compound & system & method & remark & result \\
\hline
wurtzite AlN co-doped with Ga (4.17% of cation sites) and Y (4.17% of cation sites) & zero pressure, one Al$_{44}$Ga$_2$Y$_2$N$_{48}$ SQS, single-domain state & HSE06 hybrid DFT & not checked against measurements & elastic stiffness constant C$_{11}$ 377 GPa; elastic stiffness constant C$_{12}$ 141 GPa; elastic stiffness constant C$_{13}$ 114 GPa; elastic stiffness constant C$_{33}$ 354 GPa; elastic stiffness constant C$_{44}$ 113 GPa \\
monoclinic (P21/c) ZrO2 with Si on 6.25% of the cation sites, with the dopants filling adjacent cation planes in turn, normal to the polar phase's b axis & stress-free, Zr30Si2O64 cell & DFT (PBEsol) & - & average clamped static dielectric constant 19.6; lowest principal clamped static permittivity ε^S 16.6; intermediate principal component of the static permittivity tensor (clamped) 20.0; ε$_{max}$^S (static, largest principal value) 22.3 \\
bare Ru(0001) slab & surface Ru atom (bonded to 9 Ru, and to N of the adsorbate; 0.1 Å above the adsorbate-free surface's top heavy atom) beside intact adsorbed NF3, 0.99 nm⁻² coverage & RPBE ΔSCF on r²SCAN+rVV10 geometries & its lab check passed, but had no case like this; at best metastable, as a reacted form is lower & binding energy E$_b$ of the ruthenium 3d5/2 level with respect to the Fermi energy after calibration to one experimental line 279.81 eV; Ru 3d5/2 core-level shift with respect to the substrate line -0.18 eV \\
methyl-terminated OSG (SiCOH) with Me/Si = 1.0 (Si$_{22}$C$_{22}$O$_{33}$H$_{66}$ cell) & reaction Si-O + HCl → Si-Cl + H-O of one molecule with one Si-O bond, at one 1.64 Å bond picked for a low transition state, with the attacked Si bonded to O at 1.62, O at 1.64, O at 1.65 and C at 1.84 Å, and the leaving O to 2 Si at an angle of 127° to the bond & PBE0-D3(BJ) on r²SCAN+rVV10 geometries & the same calculation in r2SCAN+rVV10 missed its lab check on reaction energies; the glass is a bond-switching model & product-state energy with the free molecule plus empty glass as the zero of energy (negative = more stable) 0.01 eV \\